Calculated properties

With r2SCAN+rVV10, we obtain for the reaction [CHO2]* + Mo(CO)6 → [CHO2]Mo(CO)5* + CO at a full inhibitor layer of HCOOH (bound by HCOOH → CHO2* + ½ H2; 7.2 per nm²) on bare Mo(110) slab (in-plane cell area 1.54 nm²) a transition-state Bader charge of the reacting O atom of -1.23 e, a transition-state Bader charge of the reacting Mo atom of 1.48 e and a transition-state Bader charge of the reacting C atom of 1.13 e.
With r2SCAN+rVV10, we obtain for the etch step (*CH2)2(*O)SiF + HF(g) → (*CH2)2SiF2 + *OH (HF breaking the Si-O back bond; CH2 in place of two of the site's O neighbours) on α-cristobalite SiO2(101) surface with 4.9 single silanols/nm² (A_cell = 1.63 nm²) (remark: charges from the smooth valence density) a transition-state Bader charge q of the reacting oxygen atom of -1.57 e, a transition-state Bader charge q of the reacting silicon atom of 3.03 e, a transition-state Bader charge q of the reacting fluorine atom of -0.81 e and a transition-state Bader charge q of the reacting hydrogen atom of 0.70 e.
With r2SCAN+rVV10, we obtain for the reaction O-H* + (O)2Zr(C5H5)(NMe2)* → (O)3Zr(C5H5)* + HNMe2 (later ligand exchange; following O-H* + ZrCp(NMe2)3 → O-Zr(C5H5)(NMe2)2* + HNMe2 and then O-H* + O-Zr(C5H5)(NMe2)2* → (O)2Zr(C5H5)(NMe2)* + HNMe2; the grafted Zr is bonded to three O of the surface) on hydroxylated monoclinic ZrO2(-111), with 4.5 bridging OH per nm² (1.33 nm² cell) a transition-state Bader charge of the reacting O atom of -1.28 e, a transition-state Bader charge of the reacting H atom of 0.55 e and a transition-state Bader charge of the reacting N atom of -1.20 e.
Calculations on the reaction Hf(NEtMe)4 → Hf(NEtMe)3* + NEtMe* (dissociative adsorption) on bare monoclinic HfO2(-111) (in-plane supercell area 1.31 nm²) with r2SCAN+rVV10 (remark: crowded by its periodic images; the saddle covers only a later part of the step) yield a transition-state Bader charge of the reacting O atom of -1.32 e and a transition-state Bader charge of the reacting N atom of -1.25 e.